DFT results

tetragonal PrAg2Si2 (I4/mmm) was studied in r2SCAN, where its density ρ equals 7.09 g/cm3, its formation energy with respect to competing phases equals -28 meV/atom and its DOS(E_F) equals 0.22 per eV per atom.

Sr5In3 (I4/mcm) was studied in r2SCAN, where its room-temperature resistivity equals 87.8 μΩ cm.